Crystal  Symmetry  Case  Method  Remark  Result
Zr₂MnRh  P4/mmm, tetragonal  -  HSE06 hybrid DFT  -  atomic volume 16.7 Å³ per atom
K2S  P42/mnm  -  DFT (PBEsol)  without LO-TO splitting  highest Γ-point phonon frequency 194 1/cm
Ge2BiSbS5  Cm  -  WC  doubtful: it includes the strain energy of another functional's geometry  heat of formation -0.26 eV per atom
SmNi₂P₂  Fmmm, orthorhombic  (001) in-plane biaxial strain of +3%  HSE06 hybrid DFT  -  magnetic moment per atom 0.00 Bohr magnetons per atom